{"compound": "RuTaLiSi", "space_group": "F4̄3m", "method": "r²SCAN", "cohesive energy with SOC [eV/atom]": 5.50}
{"compound": "PtTi₆Sb₂", "space_group": "P6̄2m", "method": "r²SCAN", "electronic density of states at the Fermi level N(EF) [per eV per atom]": 0.77}